{"formula": "ZrSe₂O₆", "sg": "P3̄m1", "xc": "HSE06+D3", "remark": "doubtful: it relaxed to a cell whose proportions differ from the given one's by over 8%", "calculated band gap [eV]": 5.58}
{"formula": "InGaPSb", "sg": "P222₁", "case": "+2% (001) biaxial strain", "xc": "PET-OMat-S+D3(BJ) (machine-learned potential)", "volume [Å³ per atom]": 27.6}
{"formula": "In₅GaAs₄Sb₂", "sg": "Pmm2", "xc": "PET-MAD-S 1.6 (machine-learned potential)", "lowest optical phonon at the zone centre (negative if imaginary) [cm⁻¹]": 33.54}
{"formula": "PtTe", "sg": "P6₃/mmc", "xc": "DFT-HSE06", "density of states within about 0.2 eV of the Fermi level [states/eV per atom]": 0.414, "mean Fermi velocity [10⁵ m/s]": 8.154}
{"formula": "Ta₂V₃N₅", "sg": "P6̄m2", "xc": "mTASK", "density of states within about 0.2 eV of the Fermi level [states/eV per atom]": 0.061}
{"formula": "IrCu₂Al₄", "sg": "Cmmm", "xc": "BEEF-vdW", "elastic Debye temperature [K]": 465.8}
{"formula": "ZrMn₂P₂", "sg": "I4/mmm", "xc": "DFT-PBEsol", "formation energy [eV per atom]": -0.97}
{"formula": "Fr₂CuCl₅", "sg": "P4/mmm", "case": "+0.75% (001) biaxial strain", "xc": "DFT-r2SCAN", "remark": "doubtful: the k-mesh, or the interpolation on it, may be too coarse", "largest spin moment on one atom [μB]": 0.540}
{"formula": "CuNiAl", "sg": "P3m1", "xc": "DFT-PBEsol", "density of states within about 0.2 eV of the Fermi level [states/eV per atom]": 0.703, "shear modulus (Hill average) [GPa]": 61.42, "Young's modulus (Hill average) [GPa]": 161.5, "elastic constant C11 [GPa]": 223.2, "elastic constant C12 [GPa]": 110.9, "elastic constant C13 [GPa]": 92.63}
{"formula": "NiGaF₅", "sg": "Immm", "xc": "r²SCANh", "calculated band gap [eV]": 4.46}
{"formula": "Hf₄MoN₄", "sg": "I4/m", "xc": "DFT-PBEsol", "remark": "without LO-TO splitting", "highest zone-center phonon frequency [cm⁻¹]": 613}
{"formula": "BaCaSnBiO₆", "sg": "F4̄3m", "case": "pressurized to 12 GPa", "xc": "OFR2", "density of states within about 0.2 eV of the Fermi level [states/eV per atom]": 0.100}
{"formula": "NiPtBi3", "sg": "P21/m", "case": "+0.75% uniaxial strain along [001]", "xc": "DFT-r2SCAN", "lattice constant a [Å]": 7.578, "lattice constant b [Å]": 4.060, "lattice constant c [Å]": 7.694, "density [g/cm³]": 12.43, "mean distance to the nearest neighbour [Å]": 2.737, "shortest distance from Ni to its first shell of neighbours [Å]": 2.580}
{"formula": "TiSeS4", "sg": "P2/m", "case": "-3.6% biaxial strain in the (100) plane", "xc": "TASK", "onset of strong absorption (10 per μm) [eV]": 1.344, "reflectance at 589 nm [%]": 44.05, "refractive index at 589 nm": 2.933, "extinction coefficient at 589 nm": 2.345, "refractive index at 193 nm": 1.129, "extinction coefficient at 193 nm": 2.576}
{"formula": "TaRh", "sg": "P4/nmm", "xc": "vdW-DF3-opt1", "density of states within about 0.2 eV of the Fermi level [states/eV per atom]": 0.858}
{"formula": "TaW3S7Te", "sg": "P3m1", "xc": "PBEsol+SOC", "density of states within about 0.4 eV of the Fermi level [states/eV per atom]": 0.213}